Calculated properties

the gas-phase dissociative ionization e⁻ + SeCl(NHMe) → Se(NHMe)⁺ + Cl + 2 e⁻
functional: ωB97M-V//ωB97X-D3(BJ)
remark: not checked against measurements
Eth (thermochemical, 0 K): 10.66 eV

alpha-quartz silicon dioxide (P3₂21), C on the O site complexed with Cu in an interstitial position, charge +1, spin 1, about C1 symmetry, nucleus: C with 2 Si at 1.79 Å and 1 Cu at 1.90 Å, part of the defect and with the most spin
functional: DD-PBE0 on HSE06 geometries
remark: the ground state is unsure
¹³C Fermi contact term a: 71.4 MHz
anisotropic ¹³C HFC A_aniso (A∥ = A_iso + 2A_aniso): -24.7 MHz
integrated spin magnetization in the atom's Voronoi volume: 1.111 electrons

V_O in TiN(001)/m-HfO₂(010)/TiN(001) with 7.5×10¹⁴ cm⁻² extra O, in m-HfO₂, 10.0 Å from the outermost atomic plane of the electrode at interface 1, coordinated by 3 Hf, 9.4×10¹³ cm⁻²
functional: LAK
remark: one site in one model; another charge is nearly as low
q at EF of the electrode: 1 e
change in the electrode's Bader electron count caused by the defect: 0.37

substitutional F on the O site in amorphous In-Zn-O (In:Zn = 1:1), oxygen site, original nearest neighbors: Zn 1.96 Å, In 2.02 Å, In 2.14 Å
functional: HISS
remark: a learned potential made the glass; not checked against measurements; one site in one model
(+1/-1) level's depth below the conduction band minimum: -0.73 eV